H<sub>3</sub>PO<sub>4</sub>-assisted hydrolysis of the Si-Br bond of Si(SiH<sub>3</sub>)<sub>3</sub>-Br (cluster model of halogen-etched Si) in water, 1 M etchant, 3 more waters treated explicitly, associative channel; PBE0-D3(BJ)/SMD//B3LYP-D4 (remark: this method missed its lab check); Gibbs energy of the reactant complex relative to the separated reactants (25 °C): 23.3 kJ/mol; Gibbs energy of the intermediate relative to the separated reactants (adduct, 25 °C): 27.9 kJ/mol; Gibbs energy of the second transition state relative to the separated reactants (Si-Br breaks and 2 H transfers, 25 °C): 28.3 kJ/mol; Gibbs energy of the product complex relative to the separated reactants (25 °C): 8.5 kJ/mol
amorphous-phase Al<sub>2</sub>O<sub>3</sub>, reaction Al-O + HCl → Al-Cl + H-O of one molecule with one Al-O bond, for one 1.88 Å Al–O bond chosen for its low-energy transition state, attacked Al coordinated by 5 O, leaving O by 3 Al, Al–O–Al angles 94° and 131° to that bond; r2SCAN+rVV10 (remark: this method missed its lab check on reaction energies; a learned potential made the glass; other bonds change too; the search is unsure in glasses with a metal; the molecule falls apart with no barrier; the attacked bond doesn't fully break); free energy of reaction (each gas at 1 bar, 25 °C): 0.16 eV; free energy of reaction (each gas at 1 bar, 400 °C): 0.75 eV; free energy of reaction (each gas at 1 bar, 900 °C): 1.50 eV
substitution of NH<sub>3</sub> for H<sub>2</sub>O in aqueous [Ru(H<sub>2</sub>O)<sub>6</sub>]²⁺ to form [Ru(NH<sub>3</sub>)(H<sub>2</sub>O)<sub>5</sub>]²⁺; PBE0-D3(BJ)/SMD//B3LYP-D4 with no outer waters (remark: the same calculation in ωB97M-V/SMD missed its lab check; the method's mean absolute error on like measurements is 8.8 log units); log10 of the binding constant at 25 °C: 11.1
Ti<sub>3</sub>B<sub>4</sub> in Immm, no. 71, single-crystalline, (011) top surface, I ∥ [100], specularity parameter p = 0 at all surfaces; r2SCAN + a Boltzmann size-effect model (remark: not checked against measurements; its bulk resistivity comes from a calculation that missed its lab check); square-wire resistivity at 295 K (5 nm wide): 19.5 μΩ cm; square-wire resistivity at 295 K (10 nm wide): 14.0 μΩ cm; square-wire resistivity at 295 K (20 nm wide): 11.1 μΩ cm
RhSi in Pnma, no. 62, stoichiometric composition; RPBE + transition-state theory with r2SCAN vibrations (remark: the same calculation in r2SCAN missed its lab check on diffusion in compounds; a lower path may exist); Arrhenius activation energy at 300 °C of the net-transport (not tracer) diffusivity of Rh (along c): 4.83 eV; log10 of the net-transport (not tracer) diffusivity of Rh in cm²/s at 100 °C (along c): -62.3; log10 of the net-transport (not tracer) diffusivity of Rh in cm²/s at 300 °C (along c): -39.6; log10 of the net-transport (not tracer) diffusivity of Rh in cm²/s at 400 °C (along c): -33.3
reaction Ti(CH3C(CH2)CH3)CpCl2* → TiCpCl2* + CH3C(CH2)CH3* on Al-terminated γ-TiAl(110); harmonic transition-state theory on optB88-vdW//rev-vdW-DF2 (remark: the same calculation in rev-vdW-DF2 missed its lab check on barriers; no saddle, as the path falls straight to the products); log10 of the forward rate constant in s⁻¹ (200 °C): 11.7; log10 of the forward rate constant in s⁻¹ (300 °C): 12.0; log10 of the forward rate constant in s⁻¹ (400 °C): 12.2; log10 of the backward rate constant in s⁻¹ (300 °C, per site at unit coverages): 1.9
InGaZnO<sub>4</sub> with an amorphous structure, O atom (neighbours Ga at 1.85 Å (which has 4 O), In at 2.12 Å (5 O), In at 2.15 Å (5 O); 3.63 Å from the defect) at an O vacancy holding two H (charge 0; as two H on metals; the missing O was bonded to 3 In and 1 Ga; nearest metals Ga at 1.7 Å, In at 2.1 Å, In at 2.3 Å, In at 2.6 Å and Zn at 3.4 Å); HSE06 ΔSCF on r2SCAN geometries (remark: not checked against measurements; a learned potential made the glass); core-level O 1s binding-energy shift (relative to its element's mean in the defect-free film): -0.12 eV
the reaction Ti(N(CH3)2)2* → Ti(CH3NCH2)(N(CH3)2)* + H* on N/Ti-terminated TiN(100); harmonic transition-state theory on optB88-vdW//rev-vdW-DF2 (remark: the same calculation in rev-vdW-DF2 missed its lab check on barriers; the barrier may be too low, as DFT didn't follow the whole path); log10 of the forward rate constant in s⁻¹ (200 °C): 7.8; log10 of the forward rate constant in s⁻¹ (300 °C): 8.8; log10 of the forward rate constant in s⁻¹ (400 °C): 9.4; log10 of the backward rate constant in s⁻¹ (300 °C, per site at unit coverages): 13.1
ZrC in Fm-3m, H migration by the interstitial mechanism, no tunneling; PBEsol + harmonic transition-state theory on rescaled r2SCAN geometries and vibrations (remark: not checked against measurements; most of the impurity would be trapped at vacancies, so a measured diffusivity would be lower); log10 of the diffusivity in m²/s (100 °C): -12.3; log10 of the diffusivity in m²/s (400 °C): -9.9; log10 of the diffusivity in m²/s (800 °C): -8.8; activation energy of diffusion (Arrhenius slope at 400 °C): 0.41 eV; log10 of the diffusion prefactor D0 in m²/s (400 °C): -6.9
CFBr<sub>2</sub> + Br channel of gas-phase CFBr<sub>3</sub> dissociation; r2SCAN-D4//ωB97X-D3(BJ) (remark: not checked against measurements); bond dissociation energy at 0 K: 2.38 eV
L12 ZrIr<sub>3</sub> in Pm-3m, no. 221; PBEsol + Boltzmann transport with electron-phonon scattering (remark: the same calculation in r2SCAN missed its lab check); phonon-limited resistivity at 295 K: 9.81 μΩ cm; electron mean free path at 295 K, as ρλ over the phonon-limited resistivity: 7.98 nm
amorphous In-Zn mixed oxide with a molar In-to-Zn ratio of 1:2, O atom (bonded to 3 Zn; 1.53 Å from the defect) at interstitial H (charge +1; as a hydroxyl; nearest metals Zn at 2.3 Å, Zn at 2.4 Å, In at 2.4 Å, Zn at 2.4 Å and In at 2.8 Å); DFT (r2SCAN) (remark: such values missed their lab check; a learned potential made the glass); quadrupole coupling C_Q of ¹⁷O: 3.42 MHz; field-gradient asymmetry η: 0.42
Ni-terminated δ-Ni2Si(100) with a flat, clean surface, termination whose next layer down is (Si) at a depth of 0.19 Å, minimal surface unit cell; LAK + Boltzmann transport (remark: the same calculation in r2SCAN missed its lab check on pure metals); diffuseness 1 - p of electron scattering (share of drift momentum lost, 0 if specular): 0.531; added resistivity times thickness per surface of a thick film (averaged over current directions): 11.71 μΩ cm nm; added resistivity times thickness per surface of a thick film (current along [010]): 10.66 μΩ cm nm; added resistivity times thickness per surface of a thick film (current along [001]): 12.76 μΩ cm nm; diffuseness 1 - p of electron scattering (share of drift momentum lost, 0 if specular) (before relaxation): 0.501; added resistivity times thickness per surface of a thick film (if it were fully diffuse): 22.04 μΩ cm nm
F adatom on free-standing monolayer 2H-MoTe<sub>2</sub>; dielectric-dependent range-separated hybrid r2SCAN; most stable charge with Fermi level in mid gap: -1 e; highest stable charge: 1 e; lowest stable charge: -1 e
AlMe3 adsorbed on bare zinc-blende ZnS(110), non-dissociative adsorption, θ = 0.82 nm⁻²; r2SCAN+rVV10; net Bader charge on the adsorbate: 0.23 e; vacuum level shift on adsorption: -0.34 eV
Pt2Al3 in P-3m1, r2SCAN structure; PBEsol + Boltzmann transport with a constant mean free path (remark: not checked against measurements); transverse orbital magnetoresistance Δρ/ρ (averaged over three axes, with field times mean free path at 100 T nm): 0.57 %; transverse orbital magnetoresistance Δρ/ρ (averaged over three axes, with field times mean free path at 1000 T nm): 18 %; longitudinal orbital magnetoresistance Δρ/ρ (averaged over three axes, with field times mean free path at 100 T nm): 0.24 %; longitudinal orbital magnetoresistance Δρ/ρ (averaged over three axes, with field times mean free path at 1000 T nm): 6.1 %